Q: What does rev-vdW-DF2 give for one Nb-for-Si substitution 1.9 Å deep in PtSi(011) with Si termination (axes b < a < c)?
A: The height of the niobium atom over the uppermost atoms of the pristine surface is -1.87 angstrom, the off-centre displacement of the niobium atom is 0.46 angstrom, the distance from the niobium atom to its nearest platinum neighbor is 2.59 angstrom, the distance from the niobium atom to its nearest silicon neighbor is 2.73 angstrom, the atoms-in-molecules (AIM) charge of niobium is 1.39 e and the maximum host-atom displacement Δr<sub>max</sub> is 0.89 angstrom.